Calculated properties

With r²SCAN+rVV10, we obtain for the etch step (*O)3Si(CF3) + H2O(g) → (*O)2Si(CF3)(OH) + *OH (H2O breaking the Si-O back bond) on hydroxylated α-cristobalite SiO$_2$(101) (4.9 OH/nm², single silanols) (in-plane cell area of 1.63 nm²) (remark: charges from the smooth valence density) a Bader charge of the reacting Si atom at the transition state of 3.18 e and a Bader charge of the reacting H atom at the transition state of 0.65 e.